Calculated properties

DFT (r2SCAN) predicts that the recoil ejection of SiH3 from the surface of Si(110) with one H on every top Si atom and 9.6 per nm² of further H added (SiH3 group with 1 Si–Si back-bond and its Si at 2.44 Å below the outermost atom, launched as a whole along the outward normal, 1.25 nm² surface cell, T = 0 K) has a length of its Si-Si bond to the surface (before the kick) of 2.34 Å, a ⟨d(Si-H)⟩ within the group before the kick of 1.49 Å and a sum of Bader charges over the group's atoms prior to recoil of -0.01 e.